Computed values

Crystal & Space group & Case & Method & Remark & Result \\
\hline
In₃GaAl₃P₇ & R3m & - & HSE06 & - & calculated electronic band gap 1.95 eV \\
VSn₂PtS₈ & P2/m & - & HSE06 & doubtful: the run may have ended in a false, metastable or unconverged electronic or spin state & net magnetization 0.08 μB/atom \\
CIF₃ & Cmc2₁ & -1.5% biaxial strain in the (010) plane & HSE06+D3 & - & maximum distance from C to its first-shell neighbors 1.335 Å; out-of-plane strain normal to (010) 0.238 % \\
Mg₃MoO₆ & C2/m & - & RPA@r2SCAN & - & ΔH_f -2.52 eV atom⁻¹ \\